## MgZn3O4 (space group Pmn21)
r2SCAN meta-GGA results
modulus of rigidity: 44 GPa
Young's modulus E: 119 GPa

## AgS2 (space group Pa-3), (100) surface, slab: large
r2SCAN meta-GGA results
O adsorption energy (r2SCAN): 1.42 eV
r²SCAN adsorption energy of OH: 0.96 eV
r²SCAN adsorption energy difference ΔE_O − ΔE_OH: 0.45 eV